DFT results

r2SCAN meta-GGA predicts that N_O in low-density a-InGaZnO4 (5.53 g/cm³) (nearest neighbors of the original O atom: Zn (2.07 Å), In (2.09 Å), In (2.15 Å), Zn (2.17 Å)) (remark: a learned potential made the glass; not checked against measurements, and a related check on crystals missed; one site in one model) has a transition level (-1/+1) above E_v of 0.60 eV.